[HSE06 hybrid DFT] Ba₂SeS in I4₁/amd: theoretical electronic band gap = 2.92 eV
[r2SCAN meta-GGA] Cu₄Sn₂S₅ in R-3m: shortest Cu–S bond length = 2.24 Å, shortest Sn–S bond length = 2.85 Å
[r2SCAN+rVV10] InSn₂Bi in R3m: D(EF) with spin-orbit interaction = 0.46 per eV per atom
[HSE06 hybrid DFT] C₃₀H₃₄ in P-1: theoretical electronic band gap = 1.45 eV
[r2SCAN meta-GGA] LaIr₃Al₂ in P6/mmm: absorptive part of the interband relative permittivity at 3 eV = 10, absorptive part of the interband relative permittivity at 5 eV = 5.2
[r2SCAN meta-GGA] CuAgSb in I4/mmm: spectral width of the indefinite-permittivity range = 0.00 eV, mean imaginary part of the interband dielectric function from 800 to 2500 nm = 32
[r2SCAN+rVV10] In₂GaBi in P2₁/m: volume per atom = 26.0 Å³ per atom
[r2SCAN+U] FeV(PO₄)₂ in P1: shortest P–O bond length = 1.50 Å, shortest V–O bond length = 1.85 Å, shortest Fe–O bond length = 1.92 Å